{"compound": "CaPdGa2Ge", "space_group": "I4mm", "method": "r²SCAN", "energy of formation [eV/atom]": -0.6}
{"compound": "Pu3Al", "space_group": "P4mm", "system": "+3.6% biaxial strain in the (001) plane, other dimensions held", "method": "GGA-PBEsol", "remark": "doubtful", "energy relative to the unstrained cell [meV/atom]": 31.16}
{"compound": "C6H5ClN2", "space_group": "P-1", "method": "HSE06+D3", "calculated smallest direct gap [eV]": 3.555}
{"compound": "Mn2GeSe4", "space_group": "I-42m", "method": "MVS", "largest spin moment on one atom [μB]": 4.240}
{"compound": "MgTiBr6", "space_group": "R-3", "method": "HISS", "remark": "doubtful", "mean electron mass [m_e]": 2.45}
{"compound": "MgZrAg", "space_group": "P4/nmm", "method": "EAM (force field)", "remark": "doubtful: it relaxed to a cell whose proportions differ from the given one's by over 8%", "elastic constant C44 [GPa]": 49.87, "Poisson's ratio (Hill average)": 0.376, "longitudinal speed of sound in a polycrystal [km/s]": 3.980, "transverse speed of sound in a polycrystal [km/s]": 1.773, "elastic Debye temperature [K]": 215.8}
{"compound": "C6N4", "space_group": "P-43m", "method": "rVV10", "volume [Å³/atom]": 7}
{"compound": "B2 CoSi", "system": "-4.5% biaxial strain in the (001) plane", "method": "r²SCAN+SOC", "density of states within about 0.2 eV of the Fermi level [states/eV per atom]": 0.383, "largest spin moment on one atom [μB]": 0.647, "largest orbital moment on one atom, in size [μB]": 0.013}
{"compound": "Sr3Ge2O7", "space_group": "I4/mmm", "system": "+3% uniaxial strain along [110], other dimensions held", "method": "rigid-ion Morse (force field)", "energy relative to the unstrained cell [meV/atom]": 9.544, "uniaxial stress, positive in tension [GPa]": 7.921}
{"compound": "211 MAX phase V2AlC", "system": "-2.4% biaxial strain in the (11-20) plane, other dimensions held", "method": "PET-MAD-S 1.6 (machine-learned potential)", "energy relative to the unstrained cell [meV/atom]": 18.32, "mean in-plane stress, positive in tension [GPa]": -10.91}
{"compound": "Ti3Pt4Bi4", "space_group": "I-42m", "system": "-1% biaxial strain in the (100) plane", "method": "TASK", "calculated smallest direct gap [eV]": 1.180}
{"compound": "Pb2MgSnS4", "space_group": "R-3m", "method": "HSE", "energy of formation [eV/atom]": -0.7}
{"compound": "InPd4BiSb2", "space_group": "Cc", "method": "HSE", "remark": "doubtful: it includes the strain energy of another functional's geometry", "energy of formation [eV/atom]": -0.6}
{"compound": "TiIrGa5", "space_group": "P4/mmm", "method": "GGA-PBEsol", "volume [Å³/atom]": 16}
{"compound": "Nb6Cr5Ni", "space_group": "Immm", "system": "-3.6% uniaxial strain along [001]", "method": "GGA-PBEsol", "volume [Å³/atom]": 14}
{"compound": "C7H6FN3O4S2", "space_group": "P1", "system": "+2.4% biaxial strain in the (001) plane", "method": "HSE06+D3", "lattice constant a [Å]": 4.975, "lattice constant b [Å]": 6.365, "lattice constant c [Å]": 8.767, "density [g/cm³]": 1.766, "mean distance to the nearest neighbour [Å]": 1.228, "shortest distance from N to its first shell of neighbours [Å]": 1.014}
{"compound": "Ta3RhCo4Ir4", "space_group": "P2/m", "method": "r²SCAN", "density [g/cm³]": 16.92, "mean distance to the nearest neighbour [Å]": 2.607, "lattice constant a [Å]": 5.338, "lattice constant b [Å]": 3.785, "lattice constant c [Å]": 8.443, "β of the conventional cell [°]": 108.3}
{"compound": "cubic perovskite CsCaH3", "method": "r²SCAN", "hole mass (harmonic mean over directions) [m_e]": 0.935}
{"compound": "murdochite-type Mg6MnO8", "system": "+1% uniaxial strain along [001]", "method": "LDA+U", "net moment [μB/atom]": 0.2}
{"compound": "Mo3NbSe8", "space_group": "P-6m2", "method": "LDA", "remark": "doubtful: it includes the strain energy of another functional's geometry", "energy of formation [eV/atom]": -0.7}
{"compound": "Fe7Co3PdNi3", "space_group": "P4mm", "system": "+5.4% shear strain between [001] and [100]", "method": "GGA-PBEsol", "net moment [μB/atom]": 1.8}
{"compound": "ZrTiPd2Si2", "space_group": "R3m", "system": "+1.6% biaxial strain in the (11-20) plane", "method": "HSE", "strain normal to the (11-20) plane [%]": -1.328}
{"compound": "TiPt2S5Se", "space_group": "Cm", "system": "+1.5% uniaxial strain along [100]", "method": "r²SCAN+D3(BJ)", "energy relative to the unstrained cell [meV/atom]": 0.229, "uniaxial stress, positive in tension [GPa]": 0.351}
{"compound": "ordered Sn0.5Ge0.5O2", "space_group": "I-4", "method": "GGA-PBEsol", "onset of strong absorption (10 per μm) [eV]": 3.516, "reflectance at 589 nm [%]": 9.245, "refractive index at 589 nm": 1.874, "extinction coefficient at 589 nm": 0.000, "refractive index at 193 nm": 1.744, "extinction coefficient at 193 nm": 0.271}